Computed values

rhombohedral SrAg2Ga (#166) | r²SCAN | N(E) within ~0.2 eV of E_F 0.458 states/eV per atom | Fermi-surface average of v_F 7.297 10⁵ m/s
tetragonal HfTiZr2O8 (#111), -2% uniaxial strain along [001] | GGA-PBEsol | lattice parameter a 5.074 Å | c-axis length 4.926 Å | mass density 7.029 g/cm3 | mean nearest-neighbour (NN) spacing 1.972 Å | minimum first-shell coordination distance d_min of Hf 2.038 Å | longest Hf bond length in the first coordination shell 2.348 Å
zinc-blende indium phosphide, -2% uniaxial strain along [110] | GGA-PBE | calculated smallest valence-to-conduction band gap at the same k-point 0.388 eV; vs experiment: unstrained InP (F-43m): band gap 1.35 eV (300 K)
trigonal NbSiC2 (#156) | GGA-PBEsol | N(E) within ~0.2 eV of E_F 0.237 states/eV per atom | G_VRH 71.72 GPa | Hill Young's modulus E_H 192.7 GPa | elastic constant C11 349.6 GPa | elastic constant C12 109.1 GPa | elastic constant C13 136.6 GPa
Fe3CoPdNi (Amm2), -0.75% uniaxial strain along [001] | GGA-PBEsol | calculated band gap 0.00 eV
half-Heusler CePtBi | GGA-PBEsol | calculated band gap 0.00 eV
hexagonal Y2Ni12As7 (#174), +2% biaxial strain in the (0001) plane | GGA-PBE | strain perpendicular to the (0001) plane -2.093 %
wurtzite CdSe (P63mc), +3% uniaxial strain along [0001], other dimensions held | GGA-PBEsol | softest optical mode frequency at q = 0 (negative if unstable) 33.84 1/cm
Sn2S2SeTe (P3m1), -2% biaxial strain in the (0001) plane | r²SCAN+rVV10 | N(E) within ~0.2 eV of E_F 0.225 states/eV per atom
trigonal FePt2Ni (#156) | PET-OMat-S (machine-learned potential) | atomic volume 13.8 Å³/atom
monoclinic ordered PtGe0.5Si0.5 (#11), +1% biaxial strain in the (001) plane, other dimensions held | LDA | N(E) within ~0.2 eV of E_F 0.258 states/eV per atom
rhombohedral HgZnSeTe (#160), -3% biaxial strain in the (10-10) plane, other dimensions held | LDA | ΔE vs. the undeformed cell 20.26 meV per atom | average in-plane normal stress (+ tensile, − compressive) -3.979 GPa